Calculated properties

Nb4Fe5Sb4 (P-43m), j: 0.2, double counting: fixed, bands: r2scan, kelvin: 600 by r2SCAN+DMFT at 600 K with J = 0.2 eV and a fixed double counting (remark: with mostly assumed scattering, and sensitive to the k-mesh) → paramagnet's power factor at 600 K by DMFT 12.0 μW/(cm K²), paramagnet's electronic thermal conductivity at 600 K by DMFT 1.7 W/(m K)
Na4Ca4Mn8Sn3Sb5 (Pmm2) by r2SCAN+DMFT at 600 K with a fixed double counting → paramagnet's power factor at 600 K by DMFT 0.8 μW/(cm K²)
CoPt8 (I4/mmm), double counting: fixed, bands: r2scan, kelvin: 600 by r2SCAN+DMFT at 600 K with a fixed double counting (remark: with mostly assumed scattering) → paramagnet's power factor at 600 K by DMFT 0.0 μW/(cm K²), paramagnet's electronic thermal conductivity at 600 K by DMFT 74.0 W/(m K)
Co5Ga8 (I41/a), double counting: fixed, bands: r2scan, kelvin: 600 by r2SCAN+DMFT at 600 K with a fixed double counting (remark: with mostly assumed scattering) → paramagnet's power factor at 600 K by DMFT 0.0 μW/(cm K²), paramagnet's electronic thermal conductivity at 600 K by DMFT 8.9 W/(m K)